Computed values

O<sub>3</sub> adsorbate on Si–CH<sub>3</sub>-functionalized α-cristobalite SiO<sub>2</sub>(101) (Si–CH<sub>3</sub>: 4.9 nm⁻²), non-dissociative adsorption, θ = 0.61 nm⁻² / rev-vdW-DF2//r2SCAN+rVV10 (remark: not checked against measurements; at best metastable, as a reacted form is lower in r2SCAN+rVV10) / electronic adsorption energy ΔE<sub>ads</sub>, exothermic negative -0.16 eV
bilayer of α-In2Se3-type In2S3 (fourfold side down) on α-In2Se3-type In2S3 (fourfold side up) midway between AcBbA BaAcB and AcBbA CbBaC stacking, bottom-up stacking notation, uppercase anions / DFT-LDA (remark: not checked against measurements; a layer's own planes slip at some shifts, so it may keep its form only by symmetry) / energy relative to AcBbA BaAcB stacking 19.72 meV per unit cell / vertical separation between the closest atomic planes of neighboring layers 2.981 Å
InGaZnO<sub>4</sub> with an amorphous structure, O atom (bonded to 1 In, 1 Ga and 1 Zn; 3.85 Å from the defect) at an O vacancy holding two H (charge 0; as two H on metals; the missing O was bonded to 2 In and 1 Zn; nearest metals In at 2.0 Å, In at 2.4 Å, Zn at 3.2 Å, Ga at 3.3 Å and Ga at 3.6 Å) / HSE06 on r2SCAN geometries (remark: such values missed their lab check; a learned potential made the glass) / nuclear quadrupole coupling constant C_Q of ¹⁷O 5.08 MHz
O at the Σ3 (111)[1-10] symmetric tilt grain boundary in bcc Mo, interstitial, 5.82 solute atoms per nm² / DFT (r2SCAN) / minimum O-Mo distance 2.10 Å / QTAIM (Bader) atomic charge of the O solute -1.26 e / GB expansion along the plane normal, referenced to the clean GB 0.20 Å
2×1 Si(001) surface (clean except at the reaction site), band of the Si-H stretch of SiH bonded to Ge and two Si (one mode per cell) at the reacting site after the step SiH2* → SiH* + H* (bridging neighbouring atoms of two dimers in one row (Si and Ge)), 2.4 nm² supercell / r2SCAN+rVV10 (remark: the product may have lower forms) / harm. freq. 2086 cm⁻¹ / Morse estimate of the anharmonic vibrational wave number 2001 cm⁻¹ / ω<sub>harm</sub> (D in place of H) 1501 cm⁻¹
3C-CSi in F-43m, No. 216, substitutional antimony impurity at the carbon site, 1E20 defects/cc, defect charge +1, free-carrier scattering off / r2SCAN + T-matrix and Boltzmann transport (remark: this method missed its lab check on dopants that give free carriers; the defect's scattering is probably a little low; may not be converged in the phonon mesh) / κ<sub>L</sub> at 200 K 234 W/m-K / κ<sub>L</sub> at 400 K 150 W/m-K / κ<sub>L</sub> at 600 K 112 W/m-K
clean Ru(0001), reaction C5HF6O2* + H2O → Hhfac + OH* at a full inhibitor layer of hexafluoroacetylacetone (enol) (bound by Hhfac → C5HO2F6* + ½ H2; 2.5 per nm²), 1.57 nm² surface unit cell / rev-vdW-DF2//r2SCAN+rVV10 (remark: r2SCAN+rVV10 missed its lab check on layers' densities and losses; includes a rearrangement of the surface) / activation barrier relative to the adsorbed state 0.72 eV
amorphous In-Zn-O with In:Zn = 1:3, Zn atom (bonded to 4 O at 1.94 to 2.02 Å), defect-free quenched configuration #2 / HSE06 on r2SCAN geometries (remark: such values missed their lab check; a learned potential made the glass) / ⁶⁷Zn quadrupole coupling constant (C_Q) 14.1 MHz
an O vacancy holding one H in amorphous In-Ga-Zn oxide (In:Ga:Zn = 5:1:6), mean over sites / HSE06 (relaxed in HSE06) + transition-state theory with r2SCAN prefactors (remark: a learned potential made the glass; not checked against measurements; in r2SCAN it would probably ionise first at some sites) / log10 hopping rate [s⁻¹], metal-bound H to OH, lowest-E<sub>a</sub> hop, charge state +1, 100 °C -1.0 / log10 hopping rate [s⁻¹], metal-bound H to OH, lowest-E<sub>a</sub> hop, charge state +1, 250 °C 3.0 / log10 hopping rate [s⁻¹], metal-bound H to OH, lowest-E<sub>a</sub> hop, charge state +1, 400 °C 5.3
monoclinic HfO2 in P21/c, Sn on Hf's site next to interstitial O, charge 0, at a 3-fold site of O, C1 symmetry, local vibrational mode: the only one, mainly a stretch of O-O / HSE06 at r2SCAN's lattice (remark: its lab check passed, but had no case like this) / harm. freq. 994 cm⁻¹
pristine monoclinic ZrO<sub>2</sub>(-111) slab after swapping 6.8 O atoms per nm² for 2 F atoms each, surface unit cell of 1.33 nm² / HSE06//r2SCAN+rVV10 / VBM position of the slab on the absolute vacuum scale -9.90 eV / absolute conduction band edge energy of the slab (vacuum scale) -4.69 eV
ligand substitution in aqueous medium ([As(OH)<sub>3</sub>] + C<sub>4</sub>H<sub>6</sub>O<sub>6</sub> ⇄ [As(C<sub>4</sub>H<sub>4</sub>O<sub>6</sub>)(OH)] + 2 H<sub>2</sub>O), ligand, in any protonation state: L-tartrate / r2SCAN-D4/SMD//B3LYP-D4 with no outer waters (remark: not checked against measurements, and ωB97M-V/SMD's mean absolute error on binding constants is 8.1 log units) / log_10 K (25 °C) 0.3